Simulation summary

CCSD(T)//ωB97X-D3(BJ) gives the gas-phase dissociative ionization e⁻ + TeCl(NHMe) → Te(NHMe)⁺ + Cl + 2 e⁻ (remark: not checked against measurements; a ground state's spin is unsure) a thermodynamic threshold energy at 0 K of 10.43 eV.